DFT results

r²SCAN (VASP, hop ceiling: 10) gives oxygen on Ru(0001), after 30 L of O2 at 450 K a differential adsorption energy of atomic oxygen at the coverage reached of -2.40 eV and an average adsorption energy per O atom of -2.75 eV.